First-principles data

Compound & Case & Method & Remark & Result \\
\hline
H-passivated Si(110) with a single H on every outermost Si atom & reaction Si-H* + InMe3 → Si-InMe2* + CH4 (ligand exchange on a hydrogen-ended surface), simulation cell of area 1.25 nm² & r²SCAN+rVV10 & not checked against measurements & intrinsic activation energy (adsorbed state to transition state) 1.21 eV; TS energy relative to isolated reactants 0.76 eV; reverse activation energy relative to the adsorbed products 2.09 eV; effective barrier with desorption included (largest climb from any state to a later one along the reaction path) 1.21 eV \\
low-cristobalite SiO$_{2}$(101) with 4.9 single silanol groups per square nanometre & reaction O-Mn(iPr-amd)* + H2S → O-Mn(SH)* + HiPr-amd (co-reactant's ligand exchange; following O-H* + Mn(iPr-amd)2 → O-Mn(iPr-amd)* + HiPr-amd; the grafted Mn is bonded to one O and one OH of the surface; iPr-amd = N,N'-diisopropylacetamidinato), surface supercell of 1.63 nm² & ωB97M-V//r²SCAN+rVV10 & r2SCAN+rVV10 missed its lab check on barriers; a barrierless path may exist; a lower path may exist & ΔE‡ (from the adsorbed state) 0.27 eV; E$_{TS}$ relative to separated reactants -0.14 eV; reverse activation energy from the adsorbed products 1.33 eV; overall reaction barrier, maximum energy rise from any state to a subsequent state, including product desorption 1.88 eV \\